First-principles data

[r2SCAN] ordered Mg0.25Zn0.75Se (space group P-43m), hydrogen on the selenium site, atomically ordered alloy: r_min(H–Zn), charge state q = -1 = 1.61 Å, hydrogen displacement from the lattice site in the -1 charge state = 1.29 Å
[r2SCAN on r2SCAN+rVV10 geometries] clean anatase TiO2(101), surface O atom (bonded to 2 Ti, and to Mg of the adsorbate; level with the adsorbate-free surface's top heavy atom; one of 2 alike) beside intact adsorbed MgCp2, surface coverage 0.86 nm⁻² (remark: partly dissociated, with a bond stretched by over 18%): Bader atomic charge q(O) in the electronic ground state = -1.21 e, final-state Bader charge of O, including the core-hole charge = -0.78 e, initial-state ΔBE(O 1s) range across like atoms (max − min) = 0.18 eV
[rev-vdW-DF2] OH adsorbed on Rh(111) precovered with 1.3 acac per nm², 1.57 nm² cell, acac: acetylacetonate: minimum adsorbate–surface O–Rh distance = 2.11 Å, intra-adsorbate O–H bond length = 0.99 Å
[ωB97M-V/SMD//B3LYP-D4 with no outer waters] aqueous conversion of [La(C2HO4)(H2O)7]²⁺ (capped square antiprismatic, singlet, ligand bound by 2 carboxyl O, protonated at carboxyl O) to [La(C2HO4)(H2O)6]²⁺ (dodecahedral, singlet, ligand bound by 2 carboxyl O, protonated at carboxyl O), balanced by liquid water; ligand, in any protonation state: oxalate (remark: not checked against measurements): standard Gibbs free energy change at 25 °C = -0.8 kJ/mol
[r2SCAN+rVV10] Hf adatom on a free-standing 1H-MoTe2 monolayer with a V_Te2 column vacancy (top and bottom Te of the same column missing), at its most stable site (remark: at its deepest site the atom has taken the place of one Mo, which it pushed off): distance from the sheet's mid-plane = 0.00 Å, electrons lost by Hf according to Bader charge analysis = 1.35 e, Hirshfeld magnetic moment of Hf = 0.18 μ_B, total spin moment of the cell = 2 μ_B, nearest-neighbour Hf–Mo distance = 2.66 Å, nearest-neighbour Hf–Te distance = 2.98 Å
[r2SCAN] amorphous GaZnO_x (Ga/Zn = 5/1), O atom (bonded to 2 Ga and 1 Zn; 3.25 Å from the defect) at interstitial H (charge -1; as a hydroxyl; nearest metals Ga at 2.3 Å, Ga at 2.3 Å, Zn at 3.0 Å, Ga at 3.0 Å and Ga at 3.1 Å) (remark: such values missed their lab check; a learned potential made the glass; the structure isn't a minimum in HSE06; metals trap two of the electrons): C_Q(¹⁷O) = 5.63 MHz, quadrupolar asymmetry = 0.13
[r2SCAN] amorphous In-Ga-Zn-O (In:Ga:Zn = 5:1:3), O atom (bonded to 3 In and 1 Zn; 3.27 Å from the defect) at an O vacancy holding one H (charge -1; as H on metal; the missing O was bonded to 4 In; nearest metals In at 1.7 Å, In at 1.8 Å, In at 2.2 Å, In at 2.4 Å and Zn at 3.2 Å) (remark: such values missed their lab check; a learned potential made the glass; it may ionize in a larger cell; metals trap two of the electrons, and in HSE06 such forms are almost never as stable as charge +1): C_Q(¹⁷O) = 1.75 MHz, quadrupolar asymmetry = 0.62
[transition-state theory with Eckart tunneling on ωB97M-V//ωB97X-D3(BJ)] isolated-molecule (gas-phase) reaction Al(CH3CH(CH3)O)(CH3)2 + CH3SH → Al(CH3CH(CH3)O)(CH3S)(CH3) + CH4 (remark: this method missed its lab check on rates): log10(k∞/k_coll) at 100 °C = -10.4, log10(k∞/k_coll) at 200 °C = -9.6, log10(k∞/k_coll) at 300 °C = -9.0, log10(k∞/k_coll) at 400 °C = -8.5
[HSE06] wurtzite AlN (space group P63mc), calcium on the aluminum site complexed with magnesium on the aluminum site, charge -1, spin 1/2, about Cs symmetry, nucleus: Al with 4 N at 1.86 to 1.89 Å, 1.86 Å from the atom with the most spin, mean of 2 alike: ²⁷Al CQ = -4.13 MHz, η_EFG = 0.76, Voronoi atomic spin population ρ = -0.002 electrons, integrated s spin density inside the atomic PAW sphere = -0.003 electrons, site-projected net spin of p character (PAW sphere) = -0.006 electrons, d-projected spin magnetization within the atom's PAW sphere = 0.004 electrons
[RPBE on rescaled r2SCAN geometries] Pt2Si (space group I4/mmm), freestanding 1.89 nm thick membrane with (001) surface orientation, made, 13 atomic planes, both outermost planes Si, [110] transport at 300 K (remark: not checked against measurements): width-normalized ballistic conductance = 10.8 G₀/nm, ballistic electrical conductance divided by cross-section area = 0.437 ×10¹⁵ S/m², ratio of ballistic conductance per cross-sectional area to that of the bulk = 0.820, CRTA conductivity divided by the bulk value at identical τ = 0.540
[r2SCAN+rVV10 on rescaled rev-vdW-DF2 geometries] interstitial F in the subsurface of Si-terminated ZrSi2(021), c < a < b axes, F loading 1.6 atoms/nm², preferred subsurface site, 2.58–5.16 Å deep (remark: the same calculation in rev-vdW-DF2 missed its lab check on pure metals): absorption energy E_abs of F referenced to HF(g) − 1/2 H2(g) (negative when exothermic) = 1.36 eV, energy relative to the F adatom = 2.91 eV
[HISS] Si dangling bond (backed by three C) with added SH near the interface of SiO2 on the polar faces of 4H-SiC (model 3), 4H-SiC(0001) Si-face/SiO2, interface no. 1, 0.7 Å on the semiconductor side (remark: one site in one model; the site was built around H, so may be tight; a lower structure may be missing; its depth differs with its charge; not checked against measurements): passivation reaction energy (negative if exothermic) exchanging atoms with orthorhombic S8 and H2 molecules (Fermi level at mid-gap of 4H-SiC) = -2.17 eV, reaction energy of passivation by H2S with 1/2 H2 released (negative if exothermic), EF at mid-gap of 4H-SiC = -1.67 eV
[PBE0-D3(BJ)/SMD//B3LYP-D4] the aqueous cleavage of the Ge-Si bond of Ge(OH)3-SiH3 (a cluster model of SiGe) by acid hydrolysis with H3O⁺, 3 further explicit waters, etchant at 1 mol/L, dissociative path (remark: this method missed its lab check; no saddle was found, so a constrained structure stands in for it; probably too high, as the hydronium must stay beside the bond): free energy of the Ge–O bond-forming/H-transfer transition state TS2 at 25 °C relative to the reactants at infinite separation = 183.1 kJ/mol
[RPBE] bcc Fe, substitutional iridium atom (remark: this method missed its lab check): triply degenerate eigenvalue of the elastic dipole tensor (> 0 for dilatation of the crystal) = 7.4 eV
[rev-vdW-DF2] SiHCl3 adsorbed on the Si-terminated Mo3Si(110) surface pre-covered by 8.9 Cl nm⁻², 1.35 nm² of surface per periodic cell (remark: this method missed its lab check on clean surfaces): adsorption energy E_ads (negative = bound) = -0.30 eV
[rev-vdW-DF2//r2SCAN+rVV10] H-terminated Si(001)-(2×1), reaction GeH3SiH3(g) + H* → SiH3* + GeH4(g) (exchange with a surface group; the molecule's Si atom gives one of its own H atoms to the leaving group, and takes the surface's) at a surface Si atom, calculated in a cell of 2.36 square nanometers (remark: not checked against measurements): adsorption energy E_ads of the reactant (negative = exothermic) = -0.38 eV, reaction energy after byproduct desorption, relative to the separated reactants = -0.20 eV, pre-desorption reaction energy E_rxn (vs. separated reactants) = -0.34 eV, energy of desorption of the volatile reaction product = 0.14 eV
[r2SCAN-D4//ωB97X-D3(BJ)] gaseous SiF3(iPr-amd), name: (N,N'-diisopropylacetamidinato)trifluorosilane (remark: not checked against measurements; the ion is at best metastable): anion vertical electron detachment energy (VEDE) = 1.35 eV
[HSE06] wurtzite GaN (space group P63mc), beryllium on the gallium site complexed with the beryllium interstitial, most stable configuration of each charge state (remark: not checked against measurements): lowest principal elastic dipole moment at charge +1 and EF = Ev (positive sign: defect expands the lattice) = -6.0 eV, intermediate principal value of the force dipole tensor (elastic dipole, positive for dilation of the crystal) in the +1 charge state, EF at the valence band top = -3.7 eV, highest elastic dipole principal value for the defect with charge +1, Fermi level at the top of the valence band (expansion positive) = 3.1 eV
[r2SCAN] zincblende Si0.5Ge0.5 (space group F-43m), technetium on the silicon site, atomically ordered alloy, global-minimum geometry for each charge state q (remark: not checked against measurements): relaxation volume in charge state -1 with the Fermi level at the valence band maximum = 1.7 Å³, relaxation volume at charge -1, Fermi level at the bottom of the conduction band = 4.5 Å³, dE_f/dε_∥ ((001) biaxial strain, tension positive, charge state -1, EF = E_VBM) = -12 meV/%, strain derivative of the defect formation energy under uniaxial tension along [110], charge state -1, Fermi level at the VBM = -6 meV/%
[HSE06//r2SCAN+rVV10] initially bare HfO2(-111) (monoclinic phase) + 5.3 HBr/nm² adsorbed, removal of one surface atom as HfBr4(g), simulation cell with a 1.31 nm² cross-section parallel to the surface (remark: not checked against measurements; a rebuilt layer, which a real surface needn't reach; an upper bound): minimum removal energy over the sites sampled, any ligands coming from the surface = 4.78 eV
[r2SCAN+rVV10] uncovered Cu(110) surface, reaction H2O → OH* + H* (dissociative adsorption), cell cross-section 1.08 nm² parallel to the surface (remark: not checked against measurements): E_ads before reaction (negative = bound) = -0.62 eV, overall reaction energy, from the separated reactants to the product = -0.86 eV, reaction energy relative to the separated reactants, product at the best site found = -0.91 eV
[r2SCAN] amorphous In-Ga oxide (In:Ga = 1:2), O atom (bonded to 2 In and 1 Ga; 3.03 Å from the defect) at an O vacancy (charge 0; the missing O was bonded to 2 In and 1 Ga; nearest metals In at 1.6 Å, Ga at 1.8 Å, In at 2.7 Å, Ga at 3.0 Å and Ga at 3.3 Å) (remark: such values missed their lab check; a learned potential made the glass): C_Q(¹⁷O) = 5.68 MHz, quadrupolar asymmetry = 0.28
[RPBE//rev-vdW-DF2] reaction NiCp(NO)* → Ni(cyclo[CCHCHCHCH])(NO)* + H* on Ni/Si-terminated NiSi(111) precovered with 5.2 Cl per nm², 1.16 nm² of surface per periodic cell (remark: the layer rearranges into a higher form than its reference, and a lower one may exist; the barrier may be too high, as the path starts above the reactants' lowest state; the search may have missed a lower arrangement of the layer; the reactant is unbound in this method, so this means little): activation barrier relative to the adsorbed reactant = 2.36 eV
[ωB97X-D3(BJ)] gas-phase conversion of WO(OH)2Cl2 to WO(OH)3Cl via protonolysis by H2O with release of HCl: reaction entropy change ΔS at 298 K and a pressure of 1 bar = -2.3 J/(mol K), reaction zero-point energy change ΔE_ZPE = -7.1 kJ/mol
[harmonic transition-state theory on r2SCAN+rVV10//rev-vdW-DF2] the reaction Ir(EtCp)(chd)* → Ir(EtCp)* + chd* on Ir(111) precovered with 7.4 O per nm², 1.61 nm² cell, chd: 1,3-cyclohexadiene (remark: the same calculation in rev-vdW-DF2 missed its lab check on clean surfaces' barriers; includes a transfer of charge that depends on the cell, and is probably overstated; an adsorbed state may be short-lived; DFT didn't follow the whole path; may be too fast, as any rise to the separated fragments isn't counted): log10(kf/s⁻¹) at 200 °C = -0.3, log10(kf/s⁻¹) at 300 °C = 1.9, log10(kf/s⁻¹) at 400 °C = 3.4
[RPBE on rescaled r2SCAN geometries] one additional H atom incorporated in an amorphous Ta4N matrix, one simulation cell, energetically preferred site, four Ta atoms at 1.95, 1.98, 2.06 and 2.09 Å, ZPE neglected (remark: not checked against measurements; a learned potential made the glass): solution energy per atom at the energetically most favourable site, relative to H2(g) = -0.29 eV
[r2SCAN+rVV10] Al(111) (clean), gain peak (mostly the C-H stretch of CH3 bonded to N; the higher in wavenumber of 2 such) in the infrared difference spectrum (after less before, reacting groups only, field normal to the surface, 20 cm-1 line width) of the step SiMe3(NMe2) → SiMe3* + NMe2*, cell covering 1.1 square nanometres (remark: such values missed their lab check in r2SCAN+rVV10; the product may have lower forms): harmonic vibrational wavenumber ν̃ = 2963 1/cm
[DD-PBE0 on HSE06 geometries] α-Al2O3 (space group R-3c), magnesium on the aluminum site complexed with the copper interstitial, charge +1, spin 1/2, about C1 symmetry, nucleus: Cu with 6 O at 1.94 to 2.09 Å, 1 Mg at 2.20 Å and 1 Al at 2.26 Å, part of the defect and with the most spin (remark: not checked against measurements): ⁶³Cu quadrupole coupling constant CQ = 132 MHz
[r2SCAN] amorphous In-Ga-Zn-O (In:Ga:Zn = 1:1:4), O atom (neighbours Ga at 1.94 Å (which has 4 O), Ga at 1.94 Å (4 O), Zn at 2.06 Å (4 O), In at 2.25 Å (5 O); 3.15 Å from the defect) at an O vacancy holding two H (charge 0; as two H on metals; the missing O was bonded to 2 In and 2 Zn; nearest metals In at 2.0 Å, Zn at 2.1 Å, Zn at 2.2 Å, In at 2.9 Å and Ga at 3.1 Å) (remark: not checked against measurements; a learned potential made the glass; with the core hole its sign may differ): initial-state O 1s binding energy relative to the average for oxygen in the defect-free film = 0.62 eV, initial-state O 1s core-level shift (CLS) from the same atom's binding energy in the pristine structure = 0.74 eV
[r2SCAN+rVV10 + harmonic transition-state theory on rescaled r2SCAN geometries and vibrations] Ti2N (space group P42/mnm), He_i migration, slowest axis, ∥ (001) plane (remark: not checked against measurements; in at least one functional the barrier is too small to resolve; rough, as the barrier is comparable to kT): base-10 logarithm of the diffusivity D (m²/s) at 100 °C = -14.6, base-10 logarithm of the diffusivity D (m²/s) at 400 °C = -11.3, base-10 logarithm of the diffusivity D (m²/s) at 800 °C = -9.8, activation energy for diffusion from the Arrhenius slope at 400 °C = 0.54 eV, log10 D0 (D0 in m²/s, T = 400 °C) = -7.3
[optB88-vdW//rev-vdW-DF2] reaction Hf(CH3O)(MeCp)* → Hf(MeCp)* + CH3O* on Hf/N-terminated HfN(100) (remark: the same calculation in rev-vdW-DF2 missed its lab check): activation barrier relative to the adsorbed reactant = 1.65 eV
[HSE06 on r2SCAN geometries] a-InGaZnO4 model prepared by cooling at 3 K/ps, In atom (bonded to 6 O; 2.71 Å from the defect) at interstitial H (charge -1; as a hydroxyl; nearest metals Zn at 2.5 Å, In at 2.6 Å, In at 2.7 Å, In at 2.7 Å and In at 2.7 Å) (remark: such values missed their lab check, which had only other elements; a learned potential made the glass; metals trap two of the electrons, and in HSE06 such forms are almost never as stable as charge +1; includes a lasting rearrangement of the glass): C_Q(¹¹⁵In) = -247 MHz